Simulation summary

Task: estimate the PBEsol, with faces that a learned potential relaxed and DFT didn't result for tetragonal dysprosium pyrogermanate.
Answer: formation energy of a 5 nm nanoparticle from MLIP-relaxed slabs (no DFT relaxation) -2.541 eV per atom

Q: What does r²SCAN give for Ti3Si2 (P4/mbm)?
A: The shear modulus is 113 GPa and the Young modulus is 271 GPa.

Q: What does r²SCAN give for AlMgLiP2 (P21/c)?
A: The magnetization M is 0.00 μB per atom.

Q: What does QSGW give for InTaRu2 (Fm-3m)?
A: The computed bandgap energy is 0.00 eV.

Task: estimate the r²SCAN result for Ta2TiMgN4 (P-3m1) (remark: the magnetic order is undecided).
Answer: maximum local magnetic moment 0.08 μ_B, net magnetization 0.01 T, Fermi-level spin polarization magnitude 22 % and ferromagnetic stabilization energy relative to the lowest competing magnetic order 1 meV per magnetic atom

Task: estimate the the study of adsorption in HSE06 (starting from r2SCAN+rVV10's structures) result for the (1 1 0) ZrInAgS4 surface (P4122) (slab: large).
Answer: E_ads of CO (HSE06) -0.51 eV

Q: What does r2SCAN+rVV10 give for Be2GeSiAs4 (Pc)?
A: The magnetization M is 0.00 μB per atom.

Task: estimate the r²SCAN result for Mo8CuNa15O32 (R-3m).
Answer: V/N 13.1 Å³ per atom

Task: estimate the HSE06 result for W3V2O14 (R-3m).
Answer: computed min. direct gap 3.53 eV and bandgap calculated with spin–orbit coupling (SOC) 3.28 eV

Task: estimate the r2SCAN+rVV10 result for the (0 1 0) BeCdTe2 surface (Pca21).
Answer: ionization potential 5.56 eV

Q: What does r2SCAN+rVV10 give for Zn2HgMgTe4 (I-42m)?
A: The magnetization M is 0.00 μB per atom.

Q: What does PBEsol give for Al2Ga2Cu6HfGe2 (Immm)?
A: The magnetization M is 0.00 μB per atom.

Task: estimate the r²SCAN result for the (1 0 3) Al2NiLi surface (P4/mmm) (spin-paired calculation).
Answer: E_surf 1.27 J m⁻²

Task: estimate the r²SCAN result for TcSi (Pm-3m).
Answer: shear modulus 112 GPa and Young modulus 294 GPa

Q: What does r²SCAN give for TiPbBa2O6 (Pm)?
A: The ρ_calc is 7.23 g/cc, the signed distance to the hull of all other phases (positive above) is 20 meV atom⁻¹ and the E_coh is 5.50 eV per atom.

Task: estimate the r²SCAN result for Sc2As (Ccce) (remark: the magnetic order is undecided).
Answer: maximum local magnetic moment 0.33 μ_B, net magnetization 0.11 T, Fermi-level spin polarization magnitude 14 % and ferromagnetic stabilization energy relative to the lowest competing magnetic order 1 meV per magnetic atom

Task: estimate the r²SCAN result for layered TiLiO2 (R-3m) (remark: the magnetic order is undecided).
Answer: magnetization M 0.00 μB per atom

Q: What does r2SCAN+rVV10 give for Mn2BiTlO6 (R3)?
A: The ρ_calc is 7.07 g/cc, the signed distance to the hull of all other phases (positive above) is 17 meV atom⁻¹ and the E_coh is 4.59 eV per atom.

Task: estimate the r²SCAN result for Ru4ZnGeSi3 (Cmcm).
Answer: V/N 12.9 Å³ per atom

Q: What does r2SCAN+rVV10 give for the (1 0 0) AlBiSr2S5 surface (Pnma)?
A: The E_surf is 0.47 J m⁻².

Task: estimate the r²SCAN result for La4AsN3 (Pmmn).
Answer: V/N 21.8 Å³ per atom

Q: What does r²SCAN give for ZnAu5 (Cmmm)?
A: The heat of formation is -0.09 eV per atom.

Q: What does r2SCAN+U give for KSr7Cu4As7O32S (Pm)?
A: The computed bandgap energy is 2.17 eV.

Task: estimate the r2SCAN+rVV10 result for InGaI3 (P21/c).
Answer: shear modulus 6 GPa and Young modulus 15 GPa

Q: What does r2SCAN+rVV10 give for Mo2WK2O10 (P212121)?
A: The surface energy of the most stable facet and termination is 0.29 J m⁻².

Task: estimate the r²SCAN result for HgCo2As2 (I4/mmm).
Answer: K_0 26 GPa

Q: What does G0W0 with spin-orbit coupling give for Sr2K2Te3 (R-3m)?
A: The computed bandgap energy is 3.47 eV.

Task: estimate the r²SCAN result for CdCu22Ca6 (Fm-3m).
Answer: magnetization M 0.00 μB per atom

Q: What does r²SCAN give for barium platinate (BaPtO3) (P63/mmc)?
A: The ρ_calc is 8.25 g/cc, the signed distance to the hull of all other phases (positive above) is 43 meV atom⁻¹ and the E_coh is 4.94 eV per atom.

Q: What does r²SCAN give for the (3 1 -1) Hf3Ca2O8 surface (C2/m)?
A: The E_surf is 0.98 J m⁻².

Task: estimate the r2SCAN+rVV10 result for wurtzite-derived zinc antimony nitride.
Answer: shear modulus 69 GPa and Young modulus 181 GPa

Task: estimate the G0W0 with spin-orbit coupling result for cesium hexafluorobismuthate (CsBiF6) (R-3).
Answer: computed bandgap energy 7.51 eV